First-principles data

formula & symmetry & theory & result \\
\hline
monoclinic Zr3Rh7Si4 & C2/m & r2SCAN & mean Bader basin volume V_Bader of Zr 13.2 Å3; mean Bader basin volume V_Bader of Rh 17.7 Å3; mean Bader basin volume V_Bader of Si 12.1 Å3 \\
BaSrZnTe3 & Pnma & r²SCAN+rVV10 & mean Bader basin volume V_Bader of Ba 29.0 Å3; mean Bader basin volume V_Bader of Sr 20.9 Å3; mean Bader basin volume V_Bader of Zn 16.3 Å3; mean Bader basin volume V_Bader of Te 46.1 Å3 \\
tetragonal ThAgPO & P4/nmm & r2SCAN & mean Bader basin volume V_Bader of Th 18.9 Å3; mean Bader basin volume V_Bader of Ag 17.2 Å3; mean Bader basin volume V_Bader of P 22.0 Å3; mean Bader basin volume V_Bader of O 11.7 Å3 \\
GeO2 & C2 & r2SCAN & mean Bader basin volume V_Bader of Ge 7.9 Å3; mean Bader basin volume V_Bader of O 18.7 Å3 \\
monoclinic Zr2VNi4As4 & Pm & r2SCAN & mean Bader basin volume V_Bader of Zr 13.3 Å3; mean Bader basin volume V_Bader of V 10.8 Å3; mean Bader basin volume V_Bader of Ni 12.8 Å3; mean Bader basin volume V_Bader of As 19.9 Å3 \\
monoclinic C4H5AgN2 & P21/c & r²SCAN+rVV10 & mean Bader basin volume V_Bader of Ag 27.4 Å3; mean Bader basin volume V_Bader of C 8.9 Å3; mean Bader basin volume V_Bader of N 12.8 Å3; mean Bader basin volume V_Bader of H 5.7 Å3 \\
rhombohedral ScMg2Zn9 & R-3m & r2SCAN & mean Bader basin volume V_Bader of Sc 13.0 Å3; mean Bader basin volume V_Bader of Mg 6.6 Å3; mean Bader basin volume V_Bader of Zn 18.1 Å3 \\
tetragonal CaCu2Ga2 & I4/mmm & r2SCAN & mean Bader basin volume V_Bader of Ca 14.0 Å3; mean Bader basin volume V_Bader of Cu 17.1 Å3; mean Bader basin volume V_Bader of Ga 19.9 Å3 \\
tetragonal La4PS3 & I4/mmm & r²SCAN+rVV10 & mean Bader basin volume V_Bader of La 22.5 Å3; mean Bader basin volume V_Bader of P 31.4 Å3; mean Bader basin volume V_Bader of S 28.4 Å3 \\
tetragonal Ti4Co4Si7 & I4/mmm & r2SCAN & mean Bader basin volume V_Bader of Ti 10.2 Å3; mean Bader basin volume V_Bader of Co 12.1 Å3; mean Bader basin volume V_Bader of Si 14.2 Å3 \\
rhombohedral Ag3BiS3 & R-3 & r2SCAN & mean Bader basin volume V_Bader of Ag 20.1 Å3; mean Bader basin volume V_Bader of Bi 21.5 Å3; mean Bader basin volume V_Bader of S 25.1 Å3 \\
Rb2SnBr5Cl & I4mm & r²SCAN+rVV10 & mean Bader basin volume V_Bader of Rb 29.0 Å3; mean Bader basin volume V_Bader of Sn 13.9 Å3; mean Bader basin volume V_Bader of Br 37.0 Å3; mean Bader basin volume V_Bader of Cl 33.0 Å3 \\